DFT results

1. ZrTi2MoZn2 (Cmmm): N12 mean atomic volume 16 Å³ per atom
2. BaMgSe2O8 (R-3): r2SCAN mean atomic volume 14 Å³ per atom
3. Ti3TaN (Pm-3m): HSE06 mean atomic volume 14 Å³ per atom
4. LiBa4Bi3O12 (Im-3m): MACE-MPA-0+D3(BJ) (machine-learned potential) mean atomic volume 16 Å³ per atom